Formula & Symmetry & Functional & Remark & Calculated minimum direct band gap [eV] \\
\hline
KSmSeS & R3m, rhombohedral & HSE06 & 4f levels left out & 3.48 \\